Simulation summary

We ran r2SCAN+rVV10 on NH4Mg(HSO4)(SO4)·2H2O (space group P-1, no. 2) and found that its quadrupole coupling size (Mg) is 1.78 MHz and its highest NQR line (Mg) is 0.518 MHz.